Computed values

Calculations on a Ga_C center in 4H-silicon carbide (4H polytype, hexagonal (h) C site, neutral, 1 unpaired electron, 1e20 defects/cm³) with PBEsol (partly with r²SCAN force constants) + T-matrix and Boltzmann transport (remark: the same calculation in r2SCAN missed its lab check; leaves out scattering by the defect's spin or reorientation; rough, as its electronic state depends on the k-points; sensitive to a small gap between the defect's levels) yield a 300 K lattice thermal conductivity k_⊥c of 124 W m-1 K-1 and a lattice contribution to the thermal conductivity in the c direction at 300 K of 123 W m-1 K-1.
Calculations on an Au_Ga center in wurtzite gallium nitride (charge -2, no free-carrier scattering, 1e20 defects/cm³) with r²SCAN + T-matrix and Boltzmann transport (remark: this method missed its lab check on dopants that give free carriers; the defect's scattering is probably a little low) yield a 300 K lattice thermal conductivity k_⊥c of 70.6 W m-1 K-1 and a lattice contribution to the thermal conductivity in the c direction at 300 K of 70.1 W m-1 K-1.
With r²SCAN + T-matrix and Boltzmann transport, we obtain for a H_i center in zincblende zinc selenide in F-43m (charge +1, no free-carrier scattering) (remark: this method missed its lab check on dopants that give free carriers; the defect's scattering is probably a little low; rough, as an atom is too loosely held to be harmonic) a κ_L at 300 K with 1 × 10¹⁷ defects/cm³ of 18.2 W m-1 K-1, a k_L (300 K, defect conc. 1e18 cm⁻³) of 18.0 W m-1 K-1, a lattice heat conductivity for 1 × 10¹⁹ defects per cubic centimeter at 300 K of 16.5 W m-1 K-1, a lattice thermal conductivity (LTC) with 1 × 10^20 defects/cm^3 at T = 300 K of 10.9 W m-1 K-1 and a 300 K lattice thermal conductivity at a defect density of 1E21 cm-3 of 4.30 W m-1 K-1.
Calculations on a Fe_Zn center in rhombohedral ZnInGaO4 (indium gallium zinc oxide) in R3m (ordered model, charge +1, 5 unpaired electrons, no free-carrier scattering, 1e20 defects/cm³) with HSE06 (partly with r²SCAN force constants) + T-matrix and Boltzmann transport (remark: the same calculation in r2SCAN missed its lab check on dopants that give free carriers; the defect's scattering is probably a little low; leaves out scattering by the defect's spin or reorientation; the real, disordered material conducts heat much less well) yield a lattice contribution to the thermal conductivity in the c direction at 300 K of 17.3 W m-1 K-1.
With HSE06 (partly with r²SCAN force constants) + T-matrix and Boltzmann transport, we obtain for a Nb_Ga center in zincblende gallium arsenide (charge +1, 1 unpaired electron, no free-carrier scattering) (remark: the same calculation in r2SCAN missed its lab check on dopants that give free carriers; the defect's scattering is probably a little low; leaves out scattering by the defect's spin or reorientation; from a small supercell, whose images affect the defect strongly) a κ_L at 300 K with 1 × 10¹⁷ defects/cm³ of 46.1 W m-1 K-1, a k_L (300 K, defect conc. 1e18 cm⁻³) of 45.7 W m-1 K-1, a lattice heat conductivity for 1 × 10¹⁹ defects per cubic centimeter at 300 K of 41.9 W m-1 K-1, a lattice thermal conductivity (LTC) with 1 × 10^20 defects/cm^3 at T = 300 K of 27.4 W m-1 K-1 and a 300 K lattice thermal conductivity at a defect density of 1E21 cm-3 of 11.1 W m-1 K-1.
With HSE06 (partly with r²SCAN force constants) + T-matrix and Boltzmann transport, we obtain for interstitial Fe in beta-Ga2O3 in C2/m (charge +3, 5 unpaired electrons, no free-carrier scattering, 1e20 defects/cm³, averaged over directions) (remark: the same calculation in r2SCAN missed its lab check on dopants that give free carriers; the defect's scattering is probably a little low; leaves out scattering by the defect's spin or reorientation; rough, as a distortion around the defect is nearly unstable) a lattice contribution to thermal conductivity at 300 K including boundary scattering with L_b = 20 nm of 4.14 W m-1 K-1, a lattice contribution to thermal conductivity at 300 K including boundary scattering with L_b = 100 nm of 5.86 W m-1 K-1 and a lattice contribution to thermal conductivity at 300 K including boundary scattering with L_b = 1000 nm of 8.47 W m-1 K-1.
Calculations on a Ni_i center in diamond (carbon) (charge +1, 1 unpaired electron, no free-carrier scattering) with r²SCAN + T-matrix and Boltzmann transport (remark: this method missed its lab check on dopants that give free carriers; leaves out scattering by the defect's spin or reorientation; may not be converged in the phonon mesh; rough, as it's largely extrapolated to long waves; rough, as its electronic state depends on the k-points; rough, as an atom is too loosely held to be harmonic) yield a 300 K lattice thermal conductivity at a defect density of 1E21 cm-3 of 76.6 W m-1 K-1.
With HSE06 (partly with r²SCAN force constants) + T-matrix and Boltzmann transport, we obtain for a Ti_Al center in wurtzite aluminum nitride (charge -1, 2 unpaired electrons, no free-carrier scattering, 1e20 defects/cm³) (remark: the same calculation in r2SCAN missed its lab check on dopants that give free carriers; the defect's scattering is probably a little low; leaves out scattering by the defect's spin or reorientation) a 300 K lattice thermal conductivity k_⊥c of 155 W m-1 K-1 and a lattice contribution to the thermal conductivity in the c direction at 300 K of 148 W m-1 K-1.